Within RPBE, galaxite (Al<sub>2</sub>MnO<sub>4</sub>) (remark: in its own antiferromagnetic order) is found to have a net magnetic moment μ of 0.00 μ_B/atom.

Within revPBE+D3, elpasolite FeNaCs<sub>2</sub>Cl<sub>6</sub> (remark: in its own antiferromagnetic order) is found to have a net magnetic moment μ of 0.00 μ_B/atom.

Within r2SCAN+D4, ZnEu<sub>2</sub>Ge<sub>2</sub>OS<sub>6</sub> (P-42<sub>1</sub>m) is found to have a net magnetic moment μ of 1.17 μ_B/atom.

Mo<sub>2</sub>N (molybdenum nitride) (I4<sub>1</sub>/amd) was studied in revPBE+D3, where its net magnetic moment μ equals 0.00 μ_B/atom.

In the lab, YFe3 (R-3m) shows a saturation moment per atom of 1.25 μB. Within DFT-PBE, YFe<sub>3</sub> intermetallic (R-3m) is found to have a net magnetic moment μ of 1.34 μ_B/atom.

calcite-type manganese(II) carbonate was studied in DFT-PBE (remark: in its own antiferromagnetic order), where its net magnetic moment μ equals 0.00 μ_B/atom.

Ni31Si12 (P321) was studied in rev-vdW-DF2, where its net magnetic moment μ equals 0.00 μ_B/atom.

Cr2GeC MAX phase (P63/mmc) was studied in rVV10 (remark: in its own antiferromagnetic order), where its net magnetic moment μ equals 0.00 μ_B/atom.